{"compound": "bare AlN(10-10)", "system": "surface N atom (bonded to 3 Al, and to Al of the adsorbate; 0.1 Å above the adsorbate-free surface's top heavy atom) beside reacted AlMe2(OiPr) (split into C4H10AlO (on Al and N) and CH3 (on Al)), coverage 0.59 per nm²", "method": "r2SCAN on r2SCAN+rVV10 geometries", "remark": "other products may be lower", "Bader charge of N (ground state) [e]": -2.38, "Bader charge of N (with the core hole, counting its charge) [e]": -1.77}